Calculated properties

trigonal YScGaN3 (P3m1, no. 156) was studied in DFT-PBEsol, where its electron band mass equals 0.35 m_e.
Within DFT-PBEsol, lithium niobite (LiNbO2) (at 8 GPa) is found to have an electron band mass of 1.61 m_e.